Calculated properties

PBEsol on HSE06 geometries run on B1 magnesia, Tc_Mg, charge 0, spin 1/2, about D4h symmetry, nucleus: Tc with 6 O at 2.15 to 2.21 Å, part of the defect and with the most spin finished: ∫(ρ↑ − ρ↓) dV over the atom's Voronoi cell = 0.792 electrons
r²SCAN+rVV10 on rescaled r²SCAN geometries run on Ru in P63/mmc, S trapped at a vacancy, S next to 9 Ru (remark: not checked against measurements; the small cell strains the interstitial, raising its energy) finished: Eb of interstitial S to the vacancy (no ZPE, Eb > 0 for attraction) = 5.15 eV, trapping energy of interstitial sulfur at the vacancy (positive if trapping is favourable, including r2SCAN zero-point energy) = 5.20 eV
RPBE//rev-vdW-DF2 run on reaction Ni(CH2CHCH2)(Cp)* → Ni(cyclo[CCHCHCHCH])(CH2CHCH2)* + H* on Ni-terminated δ-Ni2Si(100) (axes b < a < c) precovered with 2.9 N(CH3)2 per nm², surface cell area 1.05 nm² (remark: the layer rearranges into a higher form than its reference, and a lower one may exist) finished: transition-state energy referenced to the vapour-phase reactant = 1.94 eV
r²SCAN-D4//ωB97X-D3(BJ) run on WOF4 + SiH3 → WOF3 + SiH3F (abstraction, gas phase) (remark: the same calculation in ωB97M-V missed its lab check on transition metals' reaction enthalpies; strong spin-orbit coupling is left out) finished: ΔHr(T = 298 K) = -55.5 kJ mol⁻¹
PBEsol ΔSCF on r²SCAN+rVV10 geometries run on bare NiSi (010) substrate (Pnma axes, b < a, c), F atom (bonded to Si of the surface) of reacted TaF5 (split into F4Ta (on Si) and F (on Si)), surface concentration Γ = 0.89 nm⁻² (remark: not checked against measurements; the thin slab distorts; the surface is metastable, as it has a lower form; other products may be lower) finished: ΔEB(F 1s) + Φ(adsorbate-free surface), relative to the average over 5 F bonded to Ta in gaseous TaF5 = -3.23 eV
PBE0-D3(BJ) on r²SCAN+rVV10 geometries run on amorphous SiOCN (hydrogen content 11 at.%, cell composition Si40O40N18C10H14), reaction Si-N + CH3OH → Si-OCH3 + H-N of one molecule with one Si-N bond, at a single typical bond 1.78 Å long, where the attacked Si has 1 Si–O, 2 Si–N and 1 Si–C bonds and the leaving N has 3 N–Si bonds, the reacting one at 109° and 126° to the others (remark: barely checked against measurements; the glass is a bond-switching model; probably about 0.2 eV too low, to judge by coupled cluster on molecules; the attacked bond doesn't fully break; a higher saddle may lie on the way) finished: energy of the activated complex relative to the free gas and the bare glass = 2.03 eV, energy barrier relative to the most stable pre-reaction complex at the bond = 2.21 eV
one-shot HSE06 on r²SCAN+rVV10 orbitals and geometries run on free-standing (001) slab of monoclinic (P21/c) ZrO2 with 6 cation layers, bare 2×1 supercell of 54 Å² with 1 Hf substituting for Zr, dopants in the surface cation layer (remark: not checked against measurements; the k-mesh can miss a band edge) finished: IE (dopant-side face) = 8.89 eV, far-side ionization potential (IP) = 8.85 eV, E_vac − E_CBM at the surface near the dopants = 3.40 eV, electron affinity (EA) at the face farther from the dopants = 3.36 eV, calculated band gap Eg (counting any surface states) = 5.5 eV
PBEsol ΔSCF on r²SCAN+rVV10 geometries run on bare TiN (100) substrate, Si atom (bonded to 2 F, and to N of the surface) of intact adsorbed SiF2, surface concentration Γ = 0.86 nm⁻² (remark: not checked against measurements) finished: Si 2p3/2 BE shift from Si with 2 bonded F neighbors in SiF2 vapor (WF of the adsorbate-free surface added) = -5.90 eV
r²SCAN+rVV10 run on zb-GaN:Sr,Ge with Sr on 25% and Ge on 25% of cation sites, zero stress, one Ga24Sr12Ge12N48 special quasirandom structure (SQS) (remark: not checked against measurements) finished: energy relative to the wurtzite phase = 95.8 meV per formula unit
ωB97M(2) with measured sublimation enthalpies run on reaction WF6(gas) + 3/2 SiH4(gas) ⟶ W(solid) + 3/2 SiF4(gas) + 3 H2(gas) (remark: the same calculation in ωB97M-V missed its lab check) finished: ΔHr at 298 K = -5.79 eV
DFT (r2SCAN) run on β-gallium(III) oxide in C2/m, N_O–V_O complex, first O site 4-coordinate by Ga, mean 2.01 Å, second O site 3-coordinate by Ga, mean 1.87 Å, spin-only moments 1 μB (charge +2) and 0 μB (charge +1), charge +1 in a higher-lying local minimum finished: mass-weighted structural difference ΔQ = (Σ mi ΔR_i²)^½ between charge states +2 and +1 = 2.08 amu^½ Å, max. atomic displacement, +2/+1 = 0.21 Å
LDA on PBEsol geometries run on Rh (rhodium metal) in Fm-3m, randomly distributed substitutional Ag on Rh sites, 5.8 defects per 100 lattice sites finished: N(EF) = 1.3 states/(eV atom)
HSE06 on r²SCAN geometries run on amorphous oxide of Ga and Zn in the atomic ratio 2:1, H atom (neighbours Ga at 1.60 Å (which has 3 O); nearest O at 2.69 and 2.76 Å) at an O vacancy holding one H (charge 0; as H on metal; the missing O was bonded to 2 Ga and 1 Zn; nearest metals Ga at 1.8 Å, Ga at 2.0 Å, Zn at 2.4 Å, Ga at 3.6 Å and Ga at 3.6 Å) (remark: not checked against measurements; a learned potential made the glass; it may ionize in a larger cell; this form is never the stable one in HSE06) finished: ¹H Fermi contact hyperfine coupling = 13.7 MHz, smallest-magnitude principal value of the ¹H hyperfine tensor = 2.2 MHz, principal hyperfine parameter Aii of ¹H (second largest in magnitude) = 2.8 MHz, largest-magnitude principal value of the ¹H hyperfine tensor = 36.0 MHz
HSE06 on r²SCAN geometries run on amorphous oxide of In and Zn in the atomic ratio 1:2, In atom (bonded to 5 O; 3.28 Å from the defect) at an O vacancy holding two H (charge 0; as two H on metals; the missing O was bonded to 2 In and 2 Zn; nearest metals In at 2.1 Å, Zn at 2.2 Å, Zn at 2.4 Å, In at 2.8 Å and Zn at 3.0 Å) (remark: such values missed their lab check, which had only other elements; a learned potential made the glass; includes a lasting rearrangement of the glass) finished: ¹¹⁵In quadrupolar coupling constant C_Q = 311 MHz
r²SCAN-D4/SMD//B3LYP-D4 run on the aqueous cleavage of the Al-N bond of AlF2(H2O)-NHAl(OH)2(H2O) (a cluster model of AlN) by water, 3 further explicit waters, in pure water, hydrolysis (remark: this method missed its lab check; includes the metal's uptake of water; the metal may hold too few waters; forms with a further bridge, which can be much lower, were left out) finished: free energy of the pre-reaction complex with respect to the isolated reactants at 25 °C = -28.5 kJ mol⁻¹, ΔG‡ (Al–N cleavage, 25 °C, vs. separated reactants) = 28.4 kJ mol⁻¹, product-complex free energy at 25 °C, referenced to the free reactants = -70.0 kJ mol⁻¹
DFT (r2SCAN) run on excess oxygen atom in a-Ti42C17N41, averaged over cells, excluding ZPE (remark: not checked against measurements; a most stable site has a host atom moved to another place, and a lower one may have been missed; a cell of the glass isn't fully settled; a learned potential made the glass) finished: solution energy per atom at the most stable site relative to triplet O2 gas = -4.14 eV